Simulation summary

Within LDA, AlB2-type VB2 (-1.5% uniaxial strain along [0001]) (remark: without LO-TO splitting) is found to have an ω_max(Γ) of 950 1/cm.
CuGeP2 (I-42d) (+2% biaxial strain in the (001) plane) was studied in r²SCAN (remark: without LO-TO splitting), where its ω_max(Γ) equals 357 1/cm.
Within PET-MAD-S 1.6 (machine-learned potential), rhombohedral Ga2AuLa (R-3m, rhombohedral) (-1.5% biaxial strain in the (0001) plane) (remark: without LO-TO splitting) is found to have an ω_max(Γ) of 187 1/cm.
cubic TiZrBa2O6 (Fm-3m, cubic) (+1.5% uniaxial strain along [111]) was studied in r²SCAN (remark: without LO-TO splitting), where its ω_max(Γ) equals 770 1/cm.
Within r2SCAN+D3(BJ), orthorhombic ZnSn3O4 (Amm2, orthorhombic) (remark: without LO-TO splitting) is found to have an ω_max(Γ) of 532 1/cm.
monoclinic SnIn4O8 (C2/m, monoclinic) (-2.4% uniaxial strain along [001], other dimensions held) was studied in r²SCAN (remark: without LO-TO splitting), where its ω_max(Γ) equals 734 1/cm.
Within MACE-MPA-0 (machine-learned potential), rhombohedral Cu2Si (R-3m, rhombohedral) (remark: without LO-TO splitting) is found to have an ω_max(Γ) of 308 1/cm.
Within MACE-MPA-0 (machine-learned potential), trigonal La2BaO3 (P-3m1, trigonal) (remark: without LO-TO splitting) is found to have an ω_max(Γ) of 254 1/cm.
Within PET-MAD-S 1.6+D3(BJ) (machine-learned potential), monoclinic BiSbTe5 (Cm, monoclinic) (-3% uniaxial strain along [010], other dimensions held) (remark: without LO-TO splitting) is found to have an ω_max(Γ) of 186 1/cm.
trigonal Bi2Mn2Eu (P-3m1, trigonal) was studied in PET-OMat-S (machine-learned potential) (remark: not the ground state; without LO-TO splitting), where its ω_max(Γ) equals 166 1/cm.
Within LDA, tetragonal SnGeO2 (P4mm, tetragonal) (-4.5% biaxial strain in the (001) plane) (remark: without LO-TO splitting) is found to have an ω_max(Γ) of 574 1/cm.
Within r²SCAN, tetragonal AgPtTi (I4mm, tetragonal) (on the lattice of TiNiAg) (remark: without LO-TO splitting) is found to have an ω_max(Γ) of 280 1/cm.
tetragonal PbRb2F2Cl2 (I4/mmm, tetragonal) (on the lattice of Cs2PbF2Cl2) was studied in HSE06 (remark: without LO-TO splitting), where its ω_max(Γ) equals 177 1/cm.
Pb2CdSnTe4 (R3m) (+2% uniaxial strain along [0001]) was studied in SevenNet-l3i5 (machine-learned potential) (remark: without LO-TO splitting), where its ω_max(Γ) equals 120 1/cm.
Within r²SCAN, triclinic MgAgLiSiSe3Te (P1, triclinic) (remark: without LO-TO splitting) is found to have an ω_max(Γ) of 416 1/cm.
rhombohedral Cd3Mg2Se5 (R-3m, rhombohedral) was studied in PET-OMAD-S (machine-learned potential) (remark: without LO-TO splitting), where its ω_max(Γ) equals 277 1/cm.
rhombohedral Sn5S2Se2Te (R3m, rhombohedral) (on the lattice of Pb5S2Se2Te) was studied in PET-OMat-S (machine-learned potential) (remark: without LO-TO splitting), where its ω_max(Γ) equals 199 1/cm.
rhombohedral ZnCd2Mg2Te5 (R3m, rhombohedral) was studied in PBEsol (remark: without LO-TO splitting), where its ω_max(Γ) equals 276 1/cm.
rhombohedral B2AsSb (R3m, rhombohedral) (-1.5% uniaxial strain along [1-100]) was studied in r²SCAN (remark: without LO-TO splitting), where its ω_max(Γ) equals 682 1/cm.
Y2AgSi (Amm2) was studied in HSE03 (remark: without LO-TO splitting), where its ω_max(Γ) equals 256 1/cm.
Within MACE-MPA-0 (machine-learned potential), Cs2Li2OIBr (I4mm) (remark: without LO-TO splitting) is found to have an ω_max(Γ) of 384 1/cm.
monoclinic TiW2Ta2 (C2/m, monoclinic) was studied in r²SCAN (remark: without LO-TO splitting), where its ω_max(Γ) equals 221 1/cm.
Within PET-OMAD-S (machine-learned potential), rhombohedral GaIn3LuN5 (R3m, rhombohedral) (remark: without LO-TO splitting) is found to have an ω_max(Γ) of 634 1/cm.
Within PET-OMat-S (machine-learned potential), Ni2Si (P-62m) (remark: without LO-TO splitting) is found to have an ω_max(Γ) of 401 1/cm.